| crystal | case | functional | remark | result |
|---|---|---|---|---|
| interstitially incorporated Fe in amorphous SiO2 | q = +1 e, averaged over the simulation cells | DFT (r2SCAN) | a learned potential made the glass | Bader charge of iron (Fe) at the beginning of the diffusion hop 0.86 e; N↑ − N↓ in the initial state of migration 3 μ_B; NN distance of Fe (initial state, IS, of the migration path) 2.06 angstrom; E_strain of the glass (initial state of migration) 0.58 eV |
| an O vacancy in amorphous In-Ga oxide (In:Ga = 1:1) | 180-atom sample no. 8 | HSE06 + transition-state theory with r2SCAN prefactors | a learned potential made the glass; not checked against measurements | Arrhenius activation energy of the defect diffusivity (q = +2, 100–400 °C) 1.67 eV; log10 of the Arrhenius prefactor of the diffusivity in cm²/s for charge +2 between 100 and 400 °C -1.0 |
| 1L-In2S3 (α-In2Se3 type) | in a form that is polar, but stacked as AbBaC, on the polar form's lattice | DFT-PBEsol | not checked against measurements | total-energy difference E − E(polar) 6.29 meV per 5-atom cell |
| Cl occupying the oxygen site in amorphous 4:2:3 In-Ga-Zn oxide | O site coordinated by one Ga (1.82 Å), two Zn (1.97, 2.02 Å) and one In (2.26 Å) in the pristine host | hybrid DFT (HSE06) | a learned potential made the glass; not checked against measurements; one site in one model; includes a lasting rearrangement of the glass | (1+/1-) level's depth below the conduction band minimum -0.79 eV |
| Hf(N(CH3)2)2(NH3)Cp adsorbed on Hf/N-terminated HfN(100) | - | optB88-vdW//rev-vdW-DF2 | the same calculation in rev-vdW-DF2 missed its lab check; the program warned about an electronic state | E_f (vs. Hf(s), CH4(g), NH3(g), H2(g)) 4.51 eV |
| a-In–Ga–Zn–O with cation ratio In:Ga:Zn = 3:2:1 | In atom (neighbours O at 2.06, 2.07, 2.10 and 2.15 Å; H at 1.87 Å; nearest metal In at 3.32 Å; 1.87 Å from the defect) at an O vacancy holding one H (charge -1; as H on metal; the missing O was bonded to 3 In and 1 Ga; nearest metals Ga at 1.6 Å, In at 1.7 Å, In at 2.3 Å, In at 2.5 Å and Ga at 3.7 Å) | LAK ΔSCF on r2SCAN geometries | not checked against measurements; a learned potential made the glass; it may ionize in a larger cell; metals trap two of the electrons, and in HSE06 such forms are almost never as stable as charge +1; without the cell's charged background, about 0.2 eV higher per unit of positive charge | In 3d core-level shift (CLS) from the mean In binding energy in the pristine film -0.08 eV |
| bare W(110) | Ga atom (in CH3Ga; bonded to C, and to 4 W of the surface) of reacted GaMe3 (split into CH3Ga (on W) and 2 × CH3 (on W)), coverage 0.88 per nm² | r2SCAN ΔSCF on r2SCAN+rVV10 geometries | not checked against measurements; other products may be lower | core-level Ga 2p3/2 binding-energy shift (relative to Ga bonded to 3 C in gaseous GaMe3, after adding the adsorbate-free surface's work function) -2.49 eV; initial-state part of the Ga 2p3/2 shift (relative to Ga bonded to 3 C in gaseous GaMe3, after adding the adsorbate-free surface's work function) 1.08 eV; final-state (screening) part of the Ga 2p3/2 shift (relative to Ga bonded to 3 C in gaseous GaMe3, after adding the adsorbate-free surface's work function) -3.57 eV |
| wurtzite CoO(0001) with 5.7 bridging OH per nm² (a model of native cobalt oxide) | reaction O-H* + Ru(tmm)(CO)3 → O-Ru(CO)3(tmm·H)* (Ru(tmm)(CO)3 = tricarbonyl(trimethylenemethane)ruthenium) at a full inhibitor layer of acetylacetone (enol) (bound by Hacac + OH* → C5H7O2* + H2O; 2.8 per nm²), less one molecule per cell,, surface cell area 1.40 nm² | rev-vdW-DF2//r2SCAN+rVV10 | not checked against measurements; other bonds change too; this method nearly closes the oxide's gap | reaction energy from the separated reactants to the adsorbed products -0.37 eV |